Computed values

Fd-3m YPt2(110) on I4/mmm Ba2PbO4(110)
functional: r²SCAN+rVV10
shortest film–substrate distance: 2.07 Å
interface dipole potential step ΔV: -0.420 eV

Cmcm Hf3AlN(010) on Fm-3m K2O(110)
functional: r²SCAN+rVV10
shortest film–substrate distance: 2.07 Å
interface dipole potential step ΔV: 3.98 eV

Fm-3m Pt(111) on Pnma PbBr2(001)
functional: r²SCAN+rVV10
shortest film–substrate distance: 2.57 Å
interface dipole potential step ΔV: 0.983 eV

trigonal SiO2(01-11) with a monoclinic MgV2O6(001) overlayer
functional: r²SCAN+rVV10
shortest film–substrate distance: 1.63 Å

rhombohedral AgScO2(01-12) with a TiSi2(010) [Cmcm] overlayer
functional: r²SCAN+rVV10
shortest film–substrate distance: 1.85 Å
interface dipole potential step ΔV: 0.218 eV

tetragonal CdSiAs2(110) with a fcc Al(100) overlayer
functional: r²SCAN+rVV10
shortest film–substrate distance: 2.45 Å
interface dipole potential step ΔV: -0.243 eV

P63/mmc Zr2InN(0001) on F-43m BAs(111)B
functional: r²SCAN+rVV10
shortest film–substrate distance: 2.83 Å

SiO2(001) [I-42d] with a rock-salt LaBi(100) overlayer
functional: r²SCAN+rVV10
shortest film–substrate distance: 2.22 Å

P-3m1 Sb2Te(0001) on P212121 BaSiO3(001)
functional: r²SCAN+rVV10
shortest film–substrate distance: 3.01 Å
interface dipole potential step ΔV: 0.546 eV

cubic Si(100) with a monoclinic Ta2O5(110) overlayer
functional: r²SCAN+rVV10
shortest film–substrate distance: 1.66 Å
interface dipole potential step ΔV: -0.912 eV

orthorhombic Ca3SiO(110) with a hexagonal Tm(0001) overlayer
functional: r²SCAN+rVV10
shortest film–substrate distance: 2.87 Å
interface dipole potential step ΔV: 0.371 eV

vacancy-ordered double perovskite Cs2ZrCl6(111) with a cubic AcH2(111) overlayer
functional: r²SCAN+rVV10
shortest film–substrate distance: 2.91 Å
interface dipole potential step ΔV: -0.838 eV

orthorhombic NiSi(111) with a cubic LuMg(110) overlayer, lattice match 4
functional: r²SCAN+rVV10
shortest film–substrate distance: 2.50 Å

foordite SnNb2O6(100) with a cubic Laves phase PrPt2(111) overlayer
functional: r²SCAN+rVV10
shortest film–substrate distance: 2.35 Å
interface dipole potential step ΔV: -0.864 eV

cubic PbSe(110) with an orthorhombic IrGe(011) overlayer
functional: r²SCAN+rVV10
shortest film–substrate distance: 2.44 Å
interface dipole potential step ΔV: 0.573 eV

orthorhombic Sc2S3(001) with an orthorhombic ZrSi(001) overlayer
functional: r²SCAN+rVV10
shortest film–substrate distance: 2.52 Å
interface dipole potential step ΔV: -0.647 eV